crystal & space group & theory & average distance from the Y site to its 6 nearest neighbors [Å] \\
\hline
ScYSi2O7 & C2 & PBEsol & 2.267 \\